First-principles data

With r2SCAN, we obtain for tetragonal La5Ag3 [P4/mmm, No. 123] a cell volume per atom of 30.6 A^3/atom.

With r2SCAN, we obtain for rhombohedral NaIrF6 [R-3, No. 148] a formation energy per atom of -2.08 eV per atom.

With r2SCAN, we obtain for tetragonal Ca5Sb3O [I4/mcm, No. 140] a volumetric mass density of 3.95 g/cm³, a decomposition energy (negative if stable) of 32 meV per atom, a cohesive energy of 3.98 eV per atom and an electronic DOS g(EF) of 0.33 per eV per atom.

With r2SCAN, we obtain for triclinic Li2SbSe3 [P-1, No. 2] a volumetric mass density of 4.13 g/cm³, a decomposition energy (negative if stable) of 35 meV per atom and a cohesive energy of 3.02 eV per atom.